According to HISS + transition-state theory with a kT/h prefactor, a two-Si-backed N dangling-bond trap near the Si4O5N2-on-Si(001) interface (3.7 Å into the amorphous Si4O5N2 from interface 2, total charge +1, reaction: N-H → bare N + H on a nearby anion) (remark: one path at one site in one model; the products have a lower arrangement; a carrier stays in the bands, so the reacting atoms have another charge; not checked against measurements) has a log10 of the ZPE-corrected reverse rate constant in s⁻¹ at 125 °C of 8.8 and a log10 of the ZPE-corrected reverse rate constant in s⁻¹ at 400 °C of 10.7. According to HSE06 + transition-state theory with a kT/h prefactor, missing O atom near the interface of an Al2SiO5 film on GaN(0001) (0.8 Å into the amorphous Al2SiO5 from interface 1, the Ga face, (0001), of GaN against Al2SiO5, total charge 0, reaction: the O vacancy + H2 → 2 H on its cations) (remark: one path at one site in one model; not checked against measurements) has a log10 of the ZPE-corrected reverse rate constant in s⁻¹ at 125 °C of -1.9 and a log10 of the ZPE-corrected reverse rate constant in s⁻¹ at 400 °C of 4.4. At the HISS + transition-state theory with a kT/h prefactor level, oxygen vacancy (V_O) close to the interface between amorphous La2O3 and amorphous SiO2 (0.3 Å into the amorphous SiO2 from interface 1, total charge 0, reaction: the O vacancy + H2 → 2 H on its cations) (remark: one path at one site in one model; may include a change elsewhere in the stack; not checked against measurements) shows a log10 of the ZPE-corrected reverse rate constant in s⁻¹ at 125 °C of -2.2 and a log10 of the ZPE-corrected reverse rate constant in s⁻¹ at 400 °C of 4.2. At the HISS + transition-state theory with a kT/h prefactor level, an O vacancy near the amorphous SiO2/β-Ga2O3(-201) interface (6.1 Å into the β-Ga2O3 from interface 1, total charge 0, reaction: the O vacancy + H2 → 2 H on its cations) (remark: one path at one site in one model; the H2 is bound to the site; not checked against measurements) shows a log10 of the ZPE-corrected reverse rate constant in s⁻¹ at 125 °C of -12.6 and a log10 of the ZPE-corrected reverse rate constant in s⁻¹ at 400 °C of -1.9. At the r2SCAN+rVV10 + transition-state theory with a kT/h prefactor level, a near-interface Ge dangling bond backed by three O, GeO2 on Ge(001) (3.7 Å into the amorphous GeO2 from interface 2, total charge 0, reaction: Ge-H + NH3 → Ge-NH2 + H2) (remark: one path at one site in one model; the bonds that change differ from those named; more than one step, with one saddle converged; the products have a lower arrangement; not checked against measurements) shows a log10 of the ZPE-corrected reverse rate constant in s⁻¹ at 125 °C of -0.7 and a log10 of the ZPE-corrected reverse rate constant in s⁻¹ at 400 °C of 5.1. At the r2SCAN+rVV10 + transition-state theory with a kT/h prefactor level, a Ge•(Si₂Ge) dangling bond near the relaxed Si0.25Ge0.75(001)/SiO2 boundary (0.9 Å into the Si0.25Ge0.75 from interface 1, total charge 0, reaction: Ge-H + H2O → Ge-OH + H2) (remark: one path at one site in one model; an end point may not be fully relaxed; the products have a lower arrangement; not checked against measurements) shows a log10 of the ZPE-corrected reverse rate constant in s⁻¹ at 125 °C of 0.7 and a log10 of the ZPE-corrected reverse rate constant in s⁻¹ at 400 °C of 5.9. According to r2SCAN + transition-state theory with a kT/h prefactor, Si dangling-bond defect of the Si_2O≡Si type near the interface of Al2O3 on Si(001) (0.6 Å into the Si from interface 1, the upper (001) face of Si against Al2O3, total charge 0, reaction: among the atoms of Si-H + HCl, a step that breaks Si-H and O-H and forms Si-Cl, Al-O and H-H) (remark: one path at one site in one model; a more direct path may be much lower; the products have a lower arrangement; not checked against measurements) has a log10 of the ZPE-corrected reverse rate constant in s⁻¹ at 125 °C of 5.0 and a log10 of the ZPE-corrected reverse rate constant in s⁻¹ at 400 °C of 8.5. At the r2SCAN + transition-state theory with a kT/h prefactor level, a Si dangling bond (backed by two Si and one Ge, a centre of the Pb family) near the interface of SiO2/Si0.5Ge0.5(001) strained to Si (0.9 Å into the Si0.5Ge0.5 from interface 1, total charge 0, reaction: Si• + HCl → Si-Cl + H) (remark: one path at one site in one model; a route with other bond changes is lower; the released atom ends up bonded, not free; the products have a lower arrangement; not checked against measurements) shows a log10 of the ZPE-corrected reverse rate constant in s⁻¹ at 125 °C of 2.1 and a log10 of the ZPE-corrected reverse rate constant in s⁻¹ at 400 °C of 6.8.